DFT results

optB88-vdW run on NaInW2O8 (P-3m1) finished: calculated band gap = 4.57 eV